Calculated properties

With HSE06, we obtain for Y replacing Hf adjacent to Ti replacing Hf in polar orthorhombic hafnia in Pca2₁, #29 (charge 0, spin 1/2, about C1 symmetry, nucleus: O with 3 Hf at 2.05 to 2.15 Å, 2.71 Å from the atom with the most spin) (remark: a lower, rearranged state exists; the electron may be partly the host's own) a Np↑ − Np↓ in the atom's PAW sphere of 0.029 electrons.